First-principles data

A neutral Te-on-Se antisite (site 1 of 3) in Pb6SSe3Te2 (P4mm) (24-atom cell) was studied in HSE, where its calculated maximum gap around the Fermi energy equals 0.783 eV and its calculated ε(lowest unoccupied) − ε(highest occupied) equals 0.783 eV.

Within GGA-PBEsol, neutral aluminum on the carbon site (site 1 of 2) in Zr3W3Al2C4 (P-3m1, no. 164) (relative to the pure elements, supercell of 48 atoms) is found to have a defect formation enthalpy ΔHf of 5.16 eV.